Computed values

Calculations on a neutral Pb interstitial (Pb_i) in trigonal Ag5SnPbO6 in P312 (26-atom cell, from the pure elements) with r²SCAN+rVV10 (remark: doubtful: it includes the strain energy of another functional's geometry) yield a formation energy of 0.71 eV.
Calculations on a neutral Pd vacancy in Fe2PtPd in I4/mmm (32-atom cell) with TPSS yield a density of states within about 0.4 eV of the Fermi level of 0.722 states/eV per atom, a spin polarisation near the Fermi level of -52.56 %, a net spin moment of the cell of 53.05 μB and a largest spin moment on one atom of 2.963 μB.